First-principles data

Task: estimate the r²SCAN+U result for monoclinic CaMnO2Br [C2/m].
Answer: calculated band gap 1.5 eV

Task: estimate the HSE06 hybrid DFT result for monoclinic CaTi(PO4)2 [C2/c].
Answer: calculated band gap 4.4 eV

Q: What does HSE06 hybrid DFT give for trigonal LiAgTcCl6 [P-31c]?
A: The calculated band gap is 2.6 eV.

Q: What does HSE06 hybrid DFT give for triclinic CuAu2PS4 [P1]?
A: The calculated band gap is 1.8 eV.

Task: estimate the HSE06 hybrid DFT result for CrIrF6 [R-3].
Answer: calculated band gap 3.5 eV

Measurements on CaFe2O4 (orthorhombic, Pnma) find a band gap of 1.9 eV.
Q: What does HSE06 hybrid DFT give for spinel CaFe2O4?
A: The calculated band gap is 3.4 eV.

Q: What does HSE06 hybrid DFT give for KCeS2 [R-3m]?
A: The calculated band gap is 3.0 eV.

Q: What does r²SCAN+rVV10 give for Rb4KBr5 [Immm]?
A: The calculated band gap is 4.9 eV.

Task: estimate the r2SCAN meta-GGA result for Cs3BaPb2F9 [P-3m1].
Answer: calculated band gap 4.3 eV

Q: What does r2SCAN meta-GGA give for rhombohedral Sr4Pt2Cu [R-3m]?
A: The calculated band gap is 0.0 eV.

Task: estimate the HSE06 hybrid DFT result for orthorhombic Ba2BiSbSe5 [Cmc2_1].
Answer: calculated band gap 0.2 eV

Q: What does HSE06 hybrid DFT give for triclinic Y6MnBr10 [P-1]?
A: The calculated band gap is 0.5 eV.

Task: estimate the r2SCAN meta-GGA result for orthorhombic YZr [Pmmn].
Answer: calculated band gap 0.0 eV

Task: estimate the HSE06 hybrid DFT result for hexagonal KMo3Te3 [P6_3/m].
Answer: calculated band gap 0.0 eV

Task: estimate the HSE06 hybrid DFT result for triclinic Na2CuHgCl6 [P1].
Answer: calculated band gap 2.7 eV

Q: What does HSE06 hybrid DFT give for cubic RbK4Ag3F12 [Im-3]?
A: The calculated band gap is 0.0 eV.